First-principles data

## Mg7CuSi4 (space group Pm), two solute atoms far from each other
r2SCAN results
density of states within about 0.4 eV of the Fermi energy: 0.249 states/eV per atom

## Mg3AuAg2 (space group P-3m1), neutral silver vacancy (VAg) (site 1 of 3), supercell of 36 atoms
MS-B86bl results
remark: doubtful
density of states within about 0.4 eV of the Fermi energy: 0.272 states/eV per atom

## NbW3S3Se5 (space group Pm), nitrogen on the sulfur site (NS) (site 2 of 3), substituted fraction x = 1/6
HSE06 results
density of states within about 0.4 eV of the Fermi energy: 0.212 states/eV per atom

## LaO2 (space group P-1), chlorine on the oxygen site (ClO) (site 3 of 3), substituted fraction x = 1/18
LDA results
density of states within about 0.4 eV of the Fermi energy: 0.580 states/eV per atom

## Mg3WPt12 (space group P4/mmm)
LDA results
density of states within about 0.4 eV of the Fermi energy: 0.701 states/eV per atom

## BaRhIrSn2 (space group P4/nmm)
OFR2 results
density of states within about 0.4 eV of the Fermi energy: 0.677 states/eV per atom

## Ti2PdN (space group R-3m), neutral nitrogen vacancy (VN), supercell of 28 atoms
rev-vdW-DF2 results
remark: doubtful: the average over energy may be far from the value at the Fermi level itself, and can even change the other way
density of states within about 0.4 eV of the Fermi energy: 0.780 states/eV per atom

## Ti4C2AsP (space group P-6m2), neutral carbon-on-arsenic antisite (CAs), supercell of 32 atoms
optPBE-vdW results
density of states within about 0.4 eV of the Fermi energy: 0.547 states/eV per atom

## TaIrAl (space group P-62m), nickel on the iridium site (NiIr) (next to 6 Al, 2 Ir and 3 Ta), substituted fraction x = 1/9
HSE06 results
density of states within about 0.4 eV of the Fermi energy: 0.327 states/eV per atom

## Mg14AgIn (space group P4/mmm), neutral magnesium vacancy (VMg) (site 4 of 5), supercell of 32 atoms
PBEsol results
density of states within about 0.4 eV of the Fermi energy: 0.445 states/eV per atom

## SrNiO3 (space group Pm-3m), cobalt on the nickel site (CoNi), substituted fraction x = 1/8
r2SCAN results
remark: doubtful
density of states within about 0.4 eV of the Fermi energy: 0.751 states/eV per atom
spin polarization near the Fermi level: 9.76 %
total spin magnetic moment of the cell: 5.418 μ_B
maximum site-projected spin moment: 2.695 μ_B

## V2MoMn (space group Fm-3m), zinc on the manganese site (Zn_Mn), substituted fraction x = 1/8
HISS results
density of states within about 0.4 eV of the Fermi energy: 0.426 states/eV per atom

## Sc2Fe3Ir (space group R-3m), neutral iridium-on-iron antisite (IrFe), supercell of 24 atoms
HISS results
density of states within about 0.4 eV of the Fermi energy: 0.284 states/eV per atom
spin polarization near the Fermi level: -1.23 %
total spin magnetic moment of the cell: 27.38 μ_B
maximum site-projected spin moment: 3.183 μ_B

## HfZr3NbN5 (space group R3m), neutral oxygen interstitial (O_i), supercell of 30 atoms
HSE06 results
density of states within about 0.4 eV of the Fermi energy: 0.250 states/eV per atom

## Sc2VRh5B2 (space group P4/mbm), Nb substituting for V, 1 in 4
r²SCAN+rVV10 results
density of states within about 0.4 eV of the Fermi energy: 0.364 states/eV per atom
spin polarization near the Fermi level: 30.24 %
total spin magnetic moment of the cell: 5.51 μ_B
maximum site-projected spin moment: 1.710 μ_B

## BaCd2 (space group Imma), Rb substituting for Ba, 1 in 8
HSE06 results
density of states within about 0.4 eV of the Fermi energy: 0.648 states/eV per atom

## Pt9CuZn2 (space group P4/mmm), gallium on the zinc site (GaZn), substituted fraction x = 1/8
PBEsol results
density of states within about 0.4 eV of the Fermi energy: 0.763 states/eV per atom

## Mn3Pt12Ga (space group P4/mmm)
rMS-RPBEl results
density of states within about 0.4 eV of the Fermi energy: 0.671 states/eV per atom
spin polarization near the Fermi level: 22.24 %
maximum site-projected spin moment: 3.913 μ_B

## Ru3Pt4NiAl4 (space group Cm), lead on the platinum site (PbPt) (next to 3 Al and 5 Ru), substituted fraction x = 1/12
optB88-vdW results
density of states within about 0.4 eV of the Fermi energy: 0.728 states/eV per atom

## La3AlN (space group R-3m), arsenic on the nitrogen site (AsN), substituted fraction x = 1/7
r2SCAN results
density of states within about 0.4 eV of the Fermi energy: 0.520 states/eV per atom

## A15 V3Pd, silver on the palladium site (Ag_Pd), substituted fraction x = 1/8
PBEsol results
density of states within about 0.4 eV of the Fermi energy: 1.335 states/eV per atom

## Mg3AuZn8 (space group Cm), neutral Au-on-Zn antisite (site 3 of 4), 36-atom cell
r2SCAN results
density of states within about 0.4 eV of the Fermi energy: 0.224 states/eV per atom

## Sr4Zn2AlSi5 (space group P-6m2), Hg substituting for Zn, 1 in 6
r2SCAN results
remark: doubtful: the cells may differ in a second way, such as a distortion that only some of them made, so their differences needn't come from the stated change
density of states within about 0.4 eV of the Fermi energy: 0.349 states/eV per atom

## WC-type HfS (space group P-6m2)
r²SCAN+rVV10 results
density of states within about 0.4 eV of the Fermi energy: 0.085 states/eV per atom